Simulation summary

Compound; Space group; Functional; Lattice constant a [Å]; Lattice constant b [Å]; Lattice constant c [Å]; Density [g/cm³]; Mean distance to the nearest neighbour [Å]; Β of the conventional cell [°]
monoclinic Co₄PtNi₈; C2/m; DFT (r2SCAN); 7.900; 3.501; 10.39; 10.44; 2.453; 93.88